At the optB88-vdW level, a (11-20)-oriented δ-Pd₂Al₃ surface (4.2 Å slab) (remark: doubtful: it includes the strain energy of another functional's geometry) shows an E_surf of 1.43 J m⁻². According to optPBE-vdW, a (110)-oriented BiTeS surface (C2/m) (16.4 Å slab) has an E_surf of 0.39 J m⁻². At the r2SCAN level, the (10-10) facet of Ti₂Co₃Si (titanium cobalt silicide) (P6₃/mmc) (12.4 Å slab) shows an E_surf of 2.89 J m⁻². At the LDA level, a (11-20)-oriented Y₂SiSe surface (R-3m) (12.1 Å slab) (remark: doubtful: it includes the strain energy of another functional's geometry) shows an E_surf of 1.48 J m⁻². According to vdW-DF-C09, a (110)-oriented B19 WIr surface (5.9 Å slab) (remark: doubtful: it includes the strain energy of another functional's geometry) has an E_surf of 4.24 J m⁻². At the PBEsol level, the (110) facet of Y₄HfN₅ (yttrium hafnium nitride) (I4/m) (10.7 Å slab) shows an E_surf of 1.84 J m⁻². According to r2SCAN, a (010)-oriented LuH₂O₂Cl surface (P2₁/m) (5.2 Å slab) has an E_surf of 0.65 J m⁻². At the r2SCAN level, the (010) surface of Ca5MgS6 (C2/m) (17.7 Å film) shows an E_surf of 1.01 J m⁻². According to MACE-MPA-0 (machine-learned potential), the (110) surface of VW3 (Fm-3m) (6.6 Å film) has an E_surf of 3.21 J m⁻². According to MACE-MPA-0 (machine-learned potential), the (100) surface of ScIn4N5 (I4/m) (7.3 Å film) (remark: doubtful: the cells may differ in a second way, such as a distortion that only some of them made, so their differences needn't come from the stated change) has an E_surf of 0.72 J m⁻². According to r2SCAN, the (100) facet of SrGaN (strontium gallium nitride) (P4/nmm) (7.5 Å slab) has an E_surf of 0.94 J m⁻². According to EAM (force field), the (100) facet of Ti₃Ag intermetallic (P4/nmm) (7.2 Å slab) (remark: doubtful: the cells may differ in a second way, such as a distortion that only some of them made, so their differences needn't come from the stated change) has an E_surf of 1.40 J m⁻². At the HISS level, the (110) surface of Fe5PtPd4 (P4/mmm) (7.6 Å film) (remark: doubtful: it includes the strain energy of another functional's geometry) shows an E_surf of 1.50 J m⁻². At the r2SCAN level, a (110)-oriented Ag₂GeTe₃ surface (Cmc2₁) (13.2 Å slab) shows an E_surf of 0.21 J m⁻². According to PET-OMat-S (machine-learned potential), the (11-20) facet of SrNiCu₂ intermetallic (R3m) (6.2 Å slab) has an E_surf of 1.05 J m⁻². At the HSE06 level, the (010) surface of CaAu3Sn3 (P21/m) (7.0 Å film) (remark: doubtful: it includes the strain energy of another functional's geometry) shows an E_surf of 0.55 J m⁻².